Simulation summary

Calculations on Hg replacing Al in AlNbO4 (aluminum niobium oxide) (I4_1md, no. 109) (sublattice concentration 1/6) with r²SCAN (remark: doubtful: a missing or small moment may come from starting with too little spin, or none) yield a substitution energy of 9.59 eV. Calculations on a (111)-oriented surface of Rb2PdF6 (rubidium palladium fluoride) (Fm-3m, no. 225) (9.9 Å thick film) with PET-MAD-S 1.6 (machine-learned potential) yield a surface energy of 0.14 J/m².